DFT results

amorphous InGaZnO4 (cooled at 270 K/ps), O atom (bonded to 1 In and 2 Ga; 2.53 Å from the defect) at an O vacancy holding one H (charge +1; as H on metal; the missing O was bonded to 1 In, 1 Ga and 1 Zn; nearest metals Ga at 2.0 Å, In at 2.1 Å, Zn at 2.7 Å, In at 3.1 Å and Ga at 3.4 Å) by DFT-r2SCAN (remark: not checked against measurements; a learned potential made the glass; without the cell's charged background, about 0.2 eV higher per unit of positive charge; with the core hole its sign may differ) => ΔE_B(O 1s, initial state) with respect to the pristine-film O average -0.12 eV, initial-state O 1s core-level binding energy shift relative to the same atom in the defect-free structure 0.34 eV